Within PBE+D3(BJ), AgAlOSe [Pmm2] (at 1.5 GPa) is found to have an average v_F of 5.378 10⁵ m/s. HfTiN2 [P-6m2] (+0.75% shear strain between [11-20] and [1-100]) was studied in DFT (PBEsol) (remark: doubtful), where its average v_F equals 4.355 10⁵ m/s. Within DFT (PBEsol), PtCdSeTe [P4/mmm] (on the lattice of PtGeSeTe) (remark: doubtful) is found to have an average v_F of 9.214 10⁵ m/s. full-Heusler Co2FeGe was studied in DFT (PBEsol), where its average v_F equals 2.659 10⁵ m/s and its max. atomic spin moment m_s equals 2.742 μ_B. Within WC, B2 MnPd [Pm-3m] (remark: not the ground state; doubtful) is found to have an average v_F of 5.016 10⁵ m/s. Within DFT (PBEsol), AgInSe2 [P3m1] (remark: doubtful) is found to have an average v_F of 2.521 10⁵ m/s. TiPt [Pm-3m] (on the lattice of TiFe) was studied in PW91 (remark: doubtful), where its average v_F equals 4.616 10⁵ m/s. L12 Pt3Zn [Pm-3m] was studied in RPBE, where its average v_F equals 4.582 10⁵ m/s. Cd3Al [P4/mmm] was studied in DFT (PBE) (remark: doubtful), where its average v_F equals 10.14 10⁵ m/s. Within r2SCAN+rVV10, HgGeNP [P-6m2] (on the lattice of HgSiNP) (remark: doubtful) is found to have an average v_F of 3.046 10⁵ m/s. MnFeAuAl [F-43m] was studied in DFT (PBEsol), where its average v_F equals 4.740 10⁵ m/s, its arithmetic mean of the Voigt and Reuss shear moduli equals 57.49 GPa, its modulus of elasticity (Hill average) equals 155.5 GPa, its elastic stiffness c11 equals 208.1 GPa, its elastic stiffness c12 equals 158.7 GPa and its elastic stiffness c44 equals 100.0 GPa. Within DFT-LDA, L10 NiCu is found to have an average v_F of 2.998 10⁵ m/s. NiCu3 [Pmmm] was studied in DFT-LDA, where its average v_F equals 5.013 10⁵ m/s. Within DFT (PBE), MoCo [P4/mmm] is found to have an average v_F of 5.496 10⁵ m/s. Within BLYP, L12 Pt3In is found to have an average v_F of 3.578 10⁵ m/s, an arithmetic mean of the Voigt and Reuss shear moduli of 46.74 GPa, a modulus of elasticity (Hill average) of 128.3 GPa, an elastic stiffness c11 of 210.8 GPa, an elastic stiffness c12 of 145.6 GPa and an elastic stiffness c44 of 59.53 GPa. Within DFT-LDA, rock-salt hafnium nitride (remark: doubtful) is found to have an average v_F of 11.11 10⁵ m/s.